{"formula": "tetragonal Ba2InO3Cl", "sg": "P4/nmm, no. 129", "xc": "DFT (r2SCAN)", "magnetic moment per atom [μB per atom]": 0.00}
{"formula": "monoclinic Nb2Cr2C3 (niobium chromium carbide)", "sg": "C2/m, no. 12", "xc": "DFT (PBEsol)", "magnetic moment per atom [μB per atom]": 0.00}